{"compound": "2L HfS₂ (antiparallel, AbC CbA)", "system": "site letters run upward through the stack, cations lowercase and anions uppercase", "method": "r2SCAN+rVV10", "remark": "not checked against measurements", "relative energy ΔE (reference: AbC AcB stacking) [meV per unit cell]": 61.58, "perpendicular distance between facing atomic planes of neighbouring layers [Å]": 3.591}
{"compound": "antiparallel (AP) bilayer PtS₂ at 50% of the sliding displacement from AbC/AcB to AbC/BaC", "system": "anion sites in capitals, lowest plane first, at a biaxial strain of +4%", "method": "LDA", "remark": "not checked against measurements", "relative energy ΔE (reference: AbC AcB stacking) [meV per unit cell]": 31.92, "perpendicular distance between facing atomic planes of neighbouring layers [Å]": 2.671}
{"compound": "antiparallel bilayer of HfSe2 with its upper layer shifted 5/12 of the cell's long diagonal from AbC CbA stacking", "system": "sites lettered from the bottom, anions in capitals, AbC AcB is at 1/3", "method": "r2SCAN+rVV10", "remark": "not checked against measurements", "relative energy ΔE (reference: AbC AcB stacking) [meV per unit cell]": 7.31, "perpendicular distance between facing atomic planes of neighbouring layers [Å]": 3.247, "potential step (top vacuum minus bottom vacuum) [mV]": 40.7}